First-principles data

DFT-LDA gives Al₅W [P6₃22] a DOS within ~0.4 eV of E_F of 0.181 states/eV per atom.

DFT (PBEsol) predicts that a C-for-N substitution (site 3 of 4) in ZrHf₇N₈ [P1̄] (1 in every 16 substituted) has a substitution energy E_sub of 1.4 eV.

DFT (PBEsol) gives BaPt2Al2 [I4/mmm] a DOS within ~0.4 eV of E_F of 0.504 states/eV per atom.

DFT (PBEsol) gives CsKLi2TiSe4 [P2] a volume per atom of 28 Å3/atom.

r2SCAN+D3(BJ) gives B substituting for Ge (site 2 of 2) in Ge3N4 [P31c] (1 in 12) a total magnetization of the cell of 1 μ_B and a highest spin moment of any atom of 0.278 μ_B.

DFT (r2SCAN) predicts that NiNbO4 [I41md] has a volume per atom of 11 Å3/atom.

DFT (PBEsol) predicts that a CoFe₇(100) slab [I4/mmm] (4.0 Å slab) has a magnetic moment of 2.5 μ_B/atom.

HISS+SOC gives a PtCaH₄(100) slab [Immm] (3.9 Å slab) an electron affinity (EA) of 3.0 eV.

HSEsol gives Al₄GaAu₃La₂ [P4̄m2] a DOS within ~0.4 eV of E_F of 0.340 states/eV per atom.

r2SCAN0 predicts that Cd₁₀SSe₅Te₄ [P1] has a calculated maximum bandgap in the neighbourhood of the Fermi energy of 1.840 eV and a calculated HOMO-LUMO energy gap ΔE_HL of 1.840 eV.

DFT (PBEsol) gives a Sn-for-P substitution (site 2 of 5) in AlGa₅P₅Sb [Pmm2] (1 in every 20 substituted) (remark: doubtful) a total magnetization of the cell of 0.182 μ_B and a highest spin moment of any atom of 0.020 μ_B.

DFT (r2SCAN) predicts that a neutral vacant Cd site in a sheet of CdVI₄ (supercell of 36 atoms) has an E_vac − E_F of 5.6 eV.

DFT (PBEsol) predicts that Al₄Co₂Ru₃Nb [P4mm] (remark: without LO-TO splitting) has a highest Γ-point phonon frequency of 398 1/cm.

HSEsol predicts that a RuTa(110) slab [Cmmm] (9.0 Å slab) has a calculated E_g of 0.0 eV.

r2SCAN+D3(BJ) gives TiHfS₂Se₂ [P2/m] a unit cell dimension a of 5.976 Å, a cell parameter along the b axis of 3.584 Å, a unit-cell parameter c of 6.206 Å, a ρ_calc of 5.603 g cm⁻³, a mean NN distance of 2.498 Å and a mean interatomic distance between titanium and its 6 nearest neighbouring atoms of 2.524 Å.

SCAN+rVV10 gives a P-for-C substitution in Sc₈C₃Se₃O [R3̄m] (1 in every 6 substituted) (remark: doubtful: it includes the strain energy of another functional's geometry) a substitution energy E_sub of -0.8 eV.